OsIr2 in P-3m1, (01-11) surface by r2SCAN+rVV10 => E_vac − E_F 5.54 eV
Zr2O3 in P-4m2, (111) surface by DFT (PBEsol) => E_vac − E_F 1.82 eV
Zr2NiP2 in P63/mmc, (10-13) surface, no spin by r2SCAN meta-GGA => E_vac − E_F 4.20 eV
Ti2Be2C3(0001) slab in R-3m, no. 166 by r2SCAN meta-GGA => E_vac − E_F 3.88 eV
TaPt3 in P21/m, (201) surface by r2SCAN meta-GGA => E_vac − E_F 5.08 eV
Ta2WO3(110) slab in P4/mmm, no. 123 by r2SCAN meta-GGA => E_vac − E_F 4.52 eV
La3O4(01-15) slab in R-3m, no. 166 by r2SCAN meta-GGA => E_vac − E_F 2.57 eV
CoZn3(112) slab in I4/mmm, no. 139 by r2SCAN+rVV10 => E_vac − E_F 4.66 eV
ZrNiB2(111) slab in Cmcm, no. 63, spin-restricted by r2SCAN meta-GGA => E_vac − E_F 3.97 eV
Fe2Ga3(11-20) slab in P-3m1, no. 164 by r2SCAN meta-GGA => E_vac − E_F 4.62 eV
L10 platinum manganese(112) slab by r2SCAN meta-GGA => E_vac − E_F 4.41 eV
Ti6Ge5(011) slab in Ibam, no. 72 by r2SCAN meta-GGA => E_vac − E_F 4.09 eV
CoNi2B(120) slab in Pnma, no. 62 by r2SCAN meta-GGA => E_vac − E_F 4.65 eV
Ta5N6(10-12) slab in P6_3/mcm, no. 193 by r2SCAN meta-GGA => E_vac − E_F 3.36 eV
ScPt2Zn(110) slab in Fm-3m, no. 225 by r2SCAN meta-GGA => E_vac − E_F 4.25 eV
AcCo2Si2 in P21/c, (100) surface, no spin by r2SCAN meta-GGA => E_vac − E_F 4.31 eV
MoCoGe(110) slab in F-43m, no. 216 by r2SCAN meta-GGA => E_vac − E_F 5.00 eV
La3BeCN2(211) slab in P4/mmm, no. 123 by r2SCAN meta-GGA => E_vac − E_F 2.30 eV
CuAu I(110) slab by r2SCAN meta-GGA => E_vac − E_F 4.88 eV
Li4YbMg4(301) slab in I4/mmm, no. 139 by r2SCAN meta-GGA => E_vac − E_F 3.53 eV
Ca3ZnO(211) slab in Pm-3m, no. 221 by r2SCAN meta-GGA => E_vac − E_F 2.79 eV
ZrNbC2(10-14) slab in P6_3/mmc, no. 194 by r2SCAN meta-GGA => E_vac − E_F 3.52 eV
ZrRuIrGa(011) slab in Pmmm, no. 47 by r2SCAN meta-GGA => E_vac − E_F 4.22 eV
MgTiPd2(331) slab in Fm-3m, no. 225 by r2SCAN meta-GGA => E_vac − E_F 3.99 eV